Calculated properties

Formula & System & Functional & Remark & ΔE$_{vac}$ vs. the unmodified surface (referenced to the potential deep in the slab) [eV] \\
\hline
hydroxyl-terminated MgO(111) slab with 13.1 bridging OH per nm², modified by substituting Cl for 3.3 OH per nm² & 0.92 nm² surface cell & r2SCAN+rVV10 & - & 2.29 \\
Si(111) slab with H surface coverage of 3.9 atoms per square nanometre, built from the bare (2×2) surface with adatoms and rest atoms & 1.53 nm² surface cell & HSE06//r2SCAN+rVV10 & r2SCAN+rVV10 missed its lab check on level shifts & -0.35 \\